| Formula | Symmetry | System | Method | Remark | Result |
|---|---|---|---|---|---|
| Mn2Fe2Ni3 | Imm2 | - | r2SCAN meta-GGA | - | electronic density of states near the Fermi level (within about 0.4 eV) 0.721 states/eV per atom; degree of spin polarisation around E$_F$ -55.17 %; maximum site-projected spin moment 3.611 μ_B |
| Ba$_2$MgGa$_4$Al$_3$ | No. 21 | Ge substitutional on Ga (site 3 of 3), sublattice concentration 1/12 | r2SCAN+rVV10+SOC | - | electronic density of states near the Fermi level (within about 0.4 eV) 0.270 states/eV per atom |
| CrIr$_3$ | No. 221 | Au substitutional on Ir, sublattice concentration 1/24 | GGA-PBEsol | - | electronic density of states near the Fermi level (within about 0.4 eV) 0.764 states/eV per atom; degree of spin polarisation around E$_F$ 37.82 %; maximum site-projected spin moment 1.831 μ_B |
| Pu$_2$Ni$_2$Sn | No. 127 | - | r2SCAN meta-GGA | not the ground state | electronic density of states near the Fermi level (within about 0.4 eV) 1.251 states/eV per atom; degree of spin polarisation around E$_F$ 62.03 %; maximum site-projected spin moment 4.737 μ_B |
| ScTiN | Pnma | neutral Sc-on-Ti antisite, 24-atom cell | TM | - | electronic density of states near the Fermi level (within about 0.4 eV) 0.759 states/eV per atom |
| SnGe$_4$Si$_9$ | No. 160 | neutral Si vacancy defect (site 8 of 9), periodic cell with 42 atoms | DFT-LDA | - | electronic density of states near the Fermi level (within about 0.4 eV) 0.132 states/eV per atom |
| ZrSi2 | C2/c | Sr substituting for Zr, 1 in 10 | r2SCAN+rVV10 | - | electronic density of states near the Fermi level (within about 0.4 eV) 0.196 states/eV per atom |
| Nb$_2$Cr$_3$Co | No. 166 | Ni substitutional on Co, sublattice concentration 1/4 | r2SCAN meta-GGA | - | electronic density of states near the Fermi level (within about 0.4 eV) 1.262 states/eV per atom |
| Au$_7$In$_6$Sn$_2$ | No. 146 | - | r2SCAN+SOC | - | electronic density of states near the Fermi level (within about 0.4 eV) 0.382 states/eV per atom |
| Y$_4$RhAl | No. 216 | - | GGA-PBEsol | - | electronic density of states near the Fermi level (within about 0.4 eV) 0.850 states/eV per atom; arithmetic mean of the Voigt and Reuss shear moduli 32.69 GPa; VRH Young's modulus 84.49 GPa; C11 116.3 GPa; C12 43.58 GPa; C44 30.45 GPa |
| LaPtCu$_4$ | No. 187 | Ni substitutional on Pt, sublattice concentration 1/6 | GGA-PBEsol | - | electronic density of states near the Fermi level (within about 0.4 eV) 0.477 states/eV per atom |
| TaIr$_7$ | No. 225 | - | AM05 | - | electronic density of states near the Fermi level (within about 0.4 eV) 0.757 states/eV per atom |